DFT-LDA gives fluorite-type PtIn2 a density of states within about 0.4 eV of the Fermi energy of 0.396 states/eV per atom. r2SCAN meta-GGA gives a neutral Ta-on-Mo antisite (site 1 of 4) in Ta-Mo compound TaMo15 in Pm-3m (32-atom cell) a density of states within about 0.4 eV of the Fermi energy of 0.520 states/eV per atom. HSE06 hybrid DFT predicts that a Ni dopant on a Cu site in Mg2Cu3Ge (magnesium copper germanide) in P6_3/mmc (1 in 18) has a density of states within about 0.4 eV of the Fermi energy of 0.174 states/eV per atom. r²SCAN+SOC predicts that an As dopant on a Ge site in V4GaGe (vanadium gallium germanide) in P4/mmm (1 in 4) has a density of states within about 0.4 eV of the Fermi energy of 0.689 states/eV per atom. vdW-DF-C09 predicts that a neutral Ti vacancy (site 1 of 2) in Ti4InGeC2 in P-6m2 (32-atom cell) (remark: doubtful: the average over energy may be far from the value at the Fermi level itself, and can even change the other way) has a density of states within about 0.4 eV of the Fermi energy of 0.416 states/eV per atom. HISS gives Ca5LaAg4Ga2 in I4mm (far pair) a density of states within about 0.4 eV of the Fermi energy of 0.540 states/eV per atom. DFT (PBEsol) gives a neutral Ti-on-Pd antisite in TiPdNi4 in F-43m (24-atom cell) a density of states within about 0.4 eV of the Fermi energy of 0.957 states/eV per atom. LAK predicts that L12 Pt3In in Pm-3m has a density of states within about 0.4 eV of the Fermi energy of 0.671 states/eV per atom.